DFT results

[r2SCAN meta-GGA] tetragonal ZnBeSb₄ in P4₁, no. 76: bulk elastic modulus = 48 GPa
[Boltzmann equation in r2SCAN] monoclinic AlInO₃ in C2/m, no. 12: Wigner coherence term as a fraction of the total lattice thermal conductivity at 300 K (r2SCAN, Boltzmann transport) = 1.08 %, κph anisotropy ratio (max/min, 300 K, r2SCAN-BTE) = 2.40, lowest directional κL at 300 K (r2SCAN) = 13.9 W m-1 K-1, r2SCAN Boltzmann-equation mean phonon linewidth relative to frequency at 300 K = 1.03 %, direction-averaged lattice contribution to the thermal conductivity at 300 K from Boltzmann transport theory at the r2SCAN level = 23.10 W m-1 K-1
[Meep, on r2SCAN with the gap of HSE06] monoclinic Al₃Ca₂C₄ in C2/m, no. 12: wire-grid polarisation extinction ratio for 193 nm light = 35.3 dB, transmittance of the wire-grid polariser at a wavelength of 193 nm = 24 %
[r2SCAN+rVV10] cubic BiTlLi₂ in Fm-3m, no. 225: bulk elastic modulus = 33 GPa
[r2SCAN meta-GGA] β′-MoO3 in P21/c: ion-clamped dielectric constant = 5.48, lowest Γ-point optical vibrational wavenumber = 40 cm-1, highest zone-centre vibrational frequency including the LO shift = 1028 cm-1, average frequency of the IR-active modes = 76 cm-1; vs measured: MoO3 (Pnma): electronic permittivity 5.7
[r2SCAN meta-GGA] tetragonal Sn₁₂Zn₂K₄Ge₉ in P4₂/mmc, no. 131, (001) surface plane (remark: may be polar): surface energy per unit area = 0.7 J/m²
[DFT (PBEsol)] tetragonal Au₆HfSc₂ in I4/mmm, no. 139, (116) surface plane: surface energy per unit area = 1.6 J/m²
[r2SCAN meta-GGA] rhombohedral Ti₄SiN₃ in R-3m, no. 166: density = 4.99 g cm⁻³, formation energy with respect to competing phases = 31 meV atom⁻¹, cohesive energy per atom = 6.35 eV per atom, density of states at the Fermi level = 0.41 per eV per atom
[r2SCAN meta-GGA] TmHO in Pnma, temperature: 300: lattice thermal conductivity along the most conductive direction at 300 K (BTE, r2SCAN) = 17.45 W m-1 K-1, Tr(κL)/3 of the isotopically pure material at 300 K (BTE, r2SCAN functional) = 16.42 W m-1 K-1, four-phonon (4ph) share of scattering among the phonons responsible for heat transport at 300 K from the Peierls–Boltzmann equation in r2SCAN = 5.3 %, phonon mean free path at 50% cumulative lattice thermal conductivity at 300 K (BTE, r2SCAN) = 68.5 nm, κph,a (300 K, r2SCAN BTE) = 17.07 W m-1 K-1, b-axis κl at T = 300 K obtained by solving the BTE with the r²SCAN functional = 17.45 W m-1 K-1
[HSE06, on the structure from r2SCAN+rVV10, of the electrons alone, at long wavelengths] Sn4O3S in R3: Δn (HSE06) = 0.291, refractive index from the HSE06 hybrid functional = 2.800
[r2SCAN+U] cubic TaKSb₂O₆ in Pa-3, no. 205: atomic volume = 17 Å3/atom
[Boltzmann equation in the hybrid HSE06] Ni5Al6O14 in P-1 (remark: without scattering by spins): anisotropy factor κ_lat(max)/κ_lat(min) at T = 300 K from the BTE with the HSE06 hybrid functional = 1.25, lattice contribution to the thermal conductivity at 300 K, minimized over direction (Boltzmann equation, HSE06 hybrid functional) = 12.37 W m-1 K-1, average lattice thermal conductivity at 300 K (HSE06) = 14.2 W m-1 K-1
[HSE06 hybrid DFT] orthorhombic InK₂RbAs₂ in Ibam, no. 72: calculated min. direct gap = 1.11 eV
[HSE06 hybrid DFT] tetragonal SnCdTl₂S₄ in I-42m, no. 121: calculated min. direct gap = 1.54 eV, calculated Eg (with SOC) = 1.32 eV
[r2SCAN meta-GGA] thiogallate-type Al₂CdS₄: ε_elec from r2SCAN = 4.71
[r2SCAN meta-GGA] rhombohedral TiHfPb₂O₆ in R3, no. 146: density = 7.26 g cm⁻³, formation energy with respect to competing phases = 47 meV atom⁻¹, cohesive energy per atom = 5.99 eV per atom
[r2SCAN+U] triclinic SnTiCu₂Na₄O₈ in P-1, no. 2: bulk elastic modulus = 108 GPa
[HSE06 hybrid DFT] orthorhombic RhCrMgS₄ in Imma, no. 74: calculated min. direct gap = 2.20 eV, calculated Eg (with SOC) = 2.08 eV
[DFT (PBEsol)] hexagonal Ni₃MgB₂ in P6₂22, no. 180: ρ(300 K) for 8 nm × 8 nm wire = 45.0 μΩ cm
[r2SCAN meta-GGA] TlSc2InTe3Se in R3m: density = 6.05 g cm⁻³, formation energy with respect to competing phases = 41 meV atom⁻¹, cohesive energy per atom = 3.86 eV per atom, density of states at the Fermi level = 0.02 per eV per atom
[HSE06 hybrid DFT] monoclinic NbBa₂Li₃N₄ in C2/c, no. 15: ion-clamped dielectric constant = 5.24, lowest Γ-point optical vibrational wavenumber = 38 cm-1, highest zone-centre vibrational frequency including the LO shift = 836 cm-1
[G₀W₀@r2SCAN, with spin-orbit coupling where it matters, at 300 K] orthorhombic CdNa₄P₂ in Pmn2₁, no. 31: G0W0 electron density-of-states effective mass = 0.15 m0
[HSE06 hybrid DFT] rhombohedral W₆BaBr₃Cl₁₁ in R3, no. 146, temperature: 300: maximum directional lattice thermal conductivity κ_lat at T = 300 K (BTE with HSE06 force constants) = 0.27 W m-1 K-1, directionally averaged lattice thermal conductivity κL of the isotopically pure crystal at 300 K from the HSE06 phonon BTE = 0.28 W m-1 K-1, fraction of the scattering of heat-carrying phonons arising from four-phonon (4ph) processes in an HSE06 Boltzmann transport calculation at 300 K = 38.0 %, phonon mean free path at 50% cumulative lattice thermal conductivity at 300 K (BTE, HSE06) = 9.6 nm, a-axis lattice thermal conductivity at 300 K (BTE, HSE06) = 0.27 W m-1 K-1, κ_lat along the b axis at 300 K from the phonon Boltzmann equation in HSE06 = 0.27 W m-1 K-1
[r2SCAN, with independent particles] Dy3PbB in Pm-3m: imaginary refractive index k of the film at 365 nm = 3.27, refractive index n of the film at 365 nm = 3.36